{"compound": "(Zn, Hf) co-doped layered hexagonal GaN with 16.7% Zn and 16.7% Hf on the cation sites, layers held flat", "system": "wz (0001) in-plane lattice, ε∥ = -2%, 1 SQS, Ga32Zn8Hf8N48", "method": "HSE06 on r²SCAN+rVV10 geometries", "remark": "not checked against measurements", "anion-aligned VBM shift from the wurtzite film [eV]": -0.05, "anion-aligned CBM shift from the wurtzite film [eV]": -0.07}
{"compound": "(Mg, Hf) co-doped layered hexagonal AlN with 16.7% Mg and 16.7% Hf on the cation sites, layers held flat", "system": "wz (0001) in-plane lattice, ε∥ = 0%, 1 SQS, Al32Mg8Hf8N48", "method": "HSE06 on r²SCAN+rVV10 geometries", "remark": "not checked against measurements", "anion-aligned VBM shift from the wurtzite film [eV]": 0.85, "anion-aligned CBM shift from the wurtzite film [eV]": -0.69}
{"compound": "(Ca, Ti) co-doped layered hexagonal AlN with 8.33% Ca and 8.33% Ti on the cation sites, layers held flat", "system": "wz (0001) in-plane lattice, ε∥ = +2%, 1 SQS, Al40Ca4Ti4N48", "method": "HSE06 on r²SCAN+rVV10 geometries", "remark": "not checked against measurements", "anion-aligned VBM shift from the wurtzite film [eV]": 0.79, "anion-aligned CBM shift from the wurtzite film [eV]": 0.00}
{"compound": "layered hexagonal (held flat) AlN with Mg on 16.7% of the cation sites and Zr on 16.7% of the cation sites", "system": "clamped to the wurtzite phase's (0001) plane at +3% biaxial strain, one quasi-random Al32Mg8Zr8N48 cell", "method": "HSE06 on r²SCAN+rVV10 geometries", "remark": "not checked against measurements", "anion-aligned VBM shift from the wurtzite film [eV]": 0.57, "anion-aligned CBM shift from the wurtzite film [eV]": -0.51}
{"compound": "layered hexagonal (held flat) GaN with In on 8.33% of the cation sites", "system": "clamped to the wurtzite phase's (0001) plane at -3% biaxial strain, one quasi-random Ga44In4N48 cell", "method": "HSE06 on r²SCAN+rVV10 geometries", "remark": "not checked against measurements", "anion-aligned VBM shift from the wurtzite film [eV]": -0.06, "anion-aligned CBM shift from the wurtzite film [eV]": -0.67}
{"compound": "Al0.67Sc0.33N:Y (16.7 cat%), layered hexagonal structure with the layers fixed flat", "system": "wz (0001) in-plane lattice, ε∥ = -1%, 1 SQS, Al24Sc16Y8N48", "method": "HSE06 on r²SCAN+rVV10 geometries", "remark": "not checked against measurements", "anion-aligned VBM shift from the wurtzite film [eV]": 1.13, "anion-aligned CBM shift from the wurtzite film [eV]": -0.87}
{"compound": "AlN:Y (8.33 cat%), layered hexagonal structure with the layers fixed flat", "system": "wz (0001) in-plane lattice, ε∥ = -2%, 1 SQS, Al44Y4N48", "method": "HSE06 on r²SCAN+rVV10 geometries", "remark": "not checked against measurements", "anion-aligned VBM shift from the wurtzite film [eV]": 1.13, "anion-aligned CBM shift from the wurtzite film [eV]": -0.01}
{"compound": "(Zn, Ti) co-doped layered hexagonal GaN with 16.7% Zn and 16.7% Ti on the cation sites, layers held flat", "system": "wz (0001) in-plane lattice, ε∥ = -2%, 1 SQS, Ga32Zn8Ti8N48", "method": "HSE06 on r²SCAN+rVV10 geometries", "remark": "not checked against measurements", "anion-aligned VBM shift from the wurtzite film [eV]": 0.02, "anion-aligned CBM shift from the wurtzite film [eV]": 0.10}